DFT results

- dissociative ionization of gaseous HfCl$_3$(NH$_2$) by electron impact to give HfCl$_3$ + NH$_2$⁺ + 2 e⁻: B2GP-PLYP-D3(BJ)//ωB97X-D3(BJ) (remark: not checked against measurements) 0 K thermochemical threshold energy 15.74 eV
- the gas-phase dissociative electron attachment e⁻ + CH2FCl → CH2Cl + F⁻: CCSD(T)//ωB97X-D3(BJ) (remark: not checked against measurements) 0 K thermochemical threshold energy 1.32 eV
- dissociative electron attachment to gas-phase In(O)H yielding InO⁻ + H: ωB97M-V//ωB97X-D3(BJ) (remark: not checked against measurements) 0 K thermochemical threshold energy 0.27 eV
- gas-phase electron-impact dissociative ionization GeF$_3$Cl + e⁻ → Cl⁺ + GeF$_3$ + 2e⁻: B2GP-PLYP-D3(BJ)//ωB97X-D3(BJ) (remark: not checked against measurements) 0 K thermochemical threshold energy 16.86 eV
- the gas-phase dissociative electron attachment e⁻ + (CF3)2C=CH2 → (CF3)2CCH⁻ + H, parent molecule: hexafluoroisobutene: B2GP-PLYP-D3(BJ)//ωB97X-D3(BJ) (remark: not checked against measurements) 0 K thermochemical threshold energy 2.49 eV
- gas-phase electron-impact dissociative ionization AsF$_2$Br + e⁻ → F⁺ + AsFBr + 2e⁻: r2SCAN-D4//ωB97X-D3(BJ) (remark: not checked against measurements) 0 K thermochemical threshold energy 22.20 eV
- dissociative electron attachment to gas-phase HNiPr$_2$ yielding NiPr$_2$⁻ + H, parent molecule: diisopropylamine: B2GP-PLYP-D3(BJ)//ωB97X-D3(BJ) (remark: not checked against measurements) 0 K thermochemical threshold energy 3.16 eV
- the gas-phase dissociative ionization e⁻ + GaMe2(tBu) → GaMe(tBu) + CH3⁺ + 2 e⁻: ωB97M-V//ωB97X-D3(BJ) (remark: not checked against measurements) 0 K thermochemical threshold energy 12.93 eV
- NiBr⁺ + Br + 2e⁻ channel in electron ionization of gaseous NiBr$_2$: B2GP-PLYP-D3(BJ)//ωB97X-D3(BJ) (remark: not checked against measurements; a ground state's spin is unsure) 0 K thermochemical threshold energy 12.19 eV
- the gas-phase dissociative ionization e⁻ + BCl2(NH3) → BCl2⁺ + NH3 + 2 e⁻: CCSD(T)//ωB97X-D3(BJ) (remark: not checked against measurements) 0 K thermochemical threshold energy 8.41 eV
- gas-phase DEA reaction ZrOI$_2$ + e⁻ → ZrOI + I⁻: ωB97M-V//ωB97X-D3(BJ) (remark: not checked against measurements) 0 K thermochemical threshold energy 0.66 eV
- the gas-phase dissociative electron attachment e⁻ + AuMe(NH3) → Au(NH3) + CH3⁻: CCSD(T)//ωB97X-D3(BJ) (remark: not checked against measurements) 0 K thermochemical threshold energy 3.33 eV